Formula & System & Theory & Remark & Transition-state energy relative to the adsorbed state [eV] & E$_{TS}$ relative to the separated reactants [eV] \\
\hline
amorphous WO3 with 4.1 OH per nm² (a model of tungsten's native oxide) & reaction EtOH → OEt* + H* (by O-H scission; EtOH = ethanol), 1.46 nm² cell & rev-vdW-DF2//r2SCAN+rVV10 & r2SCAN+rVV10 missed its lab check on barriers; one patch of a glass that a learned potential made & 1.11 & 0.22 \\